Computed values

Crystal & Symmetry & Case & Theory & Remark & Result \\
\hline
In4NAs3 & P3m1 & at 1.5 GPa & DFT-HSE06 & - & density of states within about 0.2 eV of the Fermi energy 0.051 states/eV per atom \\
orthorhombic Co2N & Pnnm, No. 58 & - & WC & - & density of states within about 0.2 eV of the Fermi energy 0.882 states/eV per atom \\
hexagonal In2Sr2PAs & P-6m2, No. 187 & - & HSE12+SOC & - & density of states within about 0.2 eV of the Fermi energy 0.490 states/eV per atom \\
Ba3Al2Zn & P4/mmm & - & HISS+SOC & - & density of states within about 0.2 eV of the Fermi energy 0.644 states/eV per atom \\
tetragonal Ba2Sb & I4/mmm, No. 139 & - & rMGGAC & doubtful & density of states within about 0.2 eV of the Fermi energy 0.402 states/eV per atom \\
Hf2IrPd & Fm-3m & on the lattice of Hf2MnPd & vdW-DF-cx & - & density of states within about 0.2 eV of the Fermi energy 0.734 states/eV per atom; ⟨vF⟩ 5.213 10⁵ m/s \\
orthorhombic Lu2B3C & Imm2, No. 44 & - & DFT-r2SCAN & - & density of states within about 0.2 eV of the Fermi energy 0.189 states/eV per atom \\
hexagonal Al2Y & P6/mmm, No. 191 & -1% biaxial strain in the (0001) plane & DFT-PBEsol & - & density of states within about 0.2 eV of the Fermi energy 0.408 states/eV per atom; ⟨vF⟩ 5.847 10⁵ m/s; half-trace of the in-plane stress tensor (compression negative) -1.677 GPa \\
tetragonal Mo2Hf2C3 & I4/mmm, No. 139 & - & DFT-PBEsol & - & density of states within about 0.2 eV of the Fermi energy 0.492 states/eV per atom; modulus of rigidity (Hill average) 169.2 GPa; Hill-averaged Young's modulus 417.1 GPa; C11 565.4 GPa; C12 75.36 GPa; C13 125.3 GPa \\
cubic SnAu2Zn & Fm-3m, No. 225 & on the lattice of MgAu2Sn & WC & - & density of states within about 0.2 eV of the Fermi energy 0.397 states/eV per atom; ⟨vF⟩ 11.53 10⁵ m/s \\
MnP-type PdSi & Pnma, No. 62 & -1% biaxial strain in the (001) plane & optB88-vdW & - & density of states within about 0.2 eV of the Fermi energy 0.285 states/eV per atom; strain-induced change in total energy 1.692 meV per atom; half-trace of the in-plane stress tensor (compression negative) -1.815 GPa \\
AlBAsSb & Pmm2 & +4.5% uniaxial strain along [001], other dimensions held & DFT (LDA) & - & density of states within about 0.2 eV of the Fermi energy 0.079 states/eV per atom \\